Crystal & System & Method & Result \\
\hline
the third transition state in the aqueous cleavage of the Ge-Ge bond of GeH(OH)2-GeH3 (a cluster model of germanium) by HF with H3O⁺ & 3 further explicit waters, etchant at 1 mol/L, its parts already together, associative path; at this point: 2 H transfers & ωB97M-V/SMD//B3LYP-D4 & intrinsic atomic orbital partial charge on the central germanium atom 1.60 e; partial charge on the leaving germanium from intrinsic atomic orbital analysis -0.29 e \\
TS3 (aqueous Ge–O cleavage by HF$_2$⁻, Ge(OH)-OGeOH cluster model of GeO) & 3 further explicit waters, etchant at 1 mol/L, associative path; at this point: 2 Ge-O bonds form and Ge-O breaks & ωB97M-V/SMD//B3LYP-D4 & intrinsic atomic orbital partial charge on the central germanium atom 1.04 e; partial charge on the leaving oxygen from intrinsic atomic orbital analysis -0.85 e \\
the second intermediate in the aqueous oxidation of the Ge-Si bond of Ge(SiH3)(OH)2-SiH3 (a cluster model of SiGe) by HO2⁻ & 2 further explicit waters, etchant at 1 mol/L, multistep oxidation; at this point: with the bond broken and nothing in its place & ωB97M-V/SMD//B3LYP-D4 & intrinsic atomic orbital partial charge on the central germanium atom 0.36 e; partial charge on the leaving silicon from intrinsic atomic orbital analysis 1.02 e \\